monoclinic HfO2(-111) fluorinated to 18.3 F atoms/nm², Al atom (in CH3Al; bonded to C, and to 3 F of the surface) of reacted AlHMe2 (split into CH3Al (on F) and CH4 (with no bond to the surface)), coverage 0.76 per nm² | r²SCAN+rVV10 (remark: the surface is metastable, as it has a lower form; other products may be lower) | bond distance R(Al–C) 1.91 Å | distance from Al to the nearest surface F atom 1.73 Å | largest Al(adsorbate)–F(surface) bond distance 1.77 Å | vertical distance above the highest heavy atom of the adsorbate-free surface 0.6 Å
W(110), with half a layer of O in threefold hollows (2×1), Al atom (in C2H6Al; bonded to 2 C, and to 2 O of the surface) of the adsorbed product of the step AlMe3 → AlMe2* + Me*, coverage 0.88 per nm² | r²SCAN+rVV10 (remark: the product may have lower forms) | bond distance R(Al–C) 1.95 Å | distance from Al to the nearest surface O atom 1.89 Å | largest Al(adsorbate)–O(surface) bond distance 1.91 Å | vertical distance above the highest heavy atom of the adsorbate-free surface 1.5 Å